First-principles data

## Si2GeSn (R3m), (11-20) surface, 4.1 Å film, hydrogen-capped
r²SCAN results
E_vac − E_CBM: 2.84 eV

## MoPBr, two-dimensional (2D) nanosheet
HSE results
remark: doubtful
E_vac − E_CBM: 2.87 eV